Computed values

At the r2SCAN level, AuAl₂ [Fm3̄m, cubic] (on the lattice of AuIn2) shows an electronic DOS in a window of about ±0.2 eV centered on the Fermi energy of 0.344 states/eV per atom and a mean Fermi velocity ⟨vF⟩ of 10.74 10⁵ m/s.

According to rev-vdW-DF2, Pt₅PdGe₂Si [Amm2, orthorhombic] (+2.4% biaxial strain in the (001) plane) has an electronic DOS in a window of about ±0.2 eV centered on the Fermi energy of 0.224 states/eV per atom, an energy relative to the unstrained structure of 8.107 meV per atom and a mean in-plane stress σ∥ (positive = tensile) of 3.358 GPa.